Ca2BiNbO6 (C2/m), -3% uniaxial strain along [010], other dimensions held by mBEEF -> calculated energy band gap 2.17 eV
Ba3Sc4O9 (R-3, No. 148), (0001)-plane biaxial strain: -1% by PBEsol (remark: doubtful: the cell's symmetry or starting geometry may have kept it from a lower structure) -> average nearest-neighbor distance 2.174 angstrom, minimum first-shell coordination distance d_min of Sc 2.045 angstrom, longest Sc–X distance (X = first-shell neighbor) 2.218 angstrom
fcc iridium, [110], [001] shear strain component = +4.5% by optB88-vdW -> mean density of states in a window of roughly ±0.2 eV centred on E_F 0.997 states/eV per atom, mean magnitude of the group velocity on the Fermi surface 7.410 10⁵ m/s, strain energy 23.31 meV/atom, shear stress σ_s 10.90 GPa
Ag2PbSiSe2Te2 (C2, No. 5) by r²SCAN -> heat of formation -0.29 eV atom⁻¹
Sc3Ga (I4/mmm) by rMS-RPBEl -> atomic volume 22.1 A^3/atom
FeCu2 (P21/m, No. 11) by BEEF-vdW (remark: not the ground state; doubtful: it includes the strain energy of another functional's geometry) -> heat of formation 0.24 eV atom⁻¹
Cd2GeSe4 (Aem2, No. 39) by MACE-MPA-0 (machine-learned potential) -> shear sound speed (polycrystalline) 1.508 km/s, θ_D from the mean sound velocity 163.9 K
LaAlO (P4/nmm, No. 129), +2% (001) biaxial strain, out-of-plane dimension fixed by PBEsol -> mean density of states in a window of roughly ±0.2 eV centred on E_F 0.544 states/eV per atom, strain energy 6.890 meV/atom, average of the two in-plane principal stresses (tension taken as positive) 2.506 GPa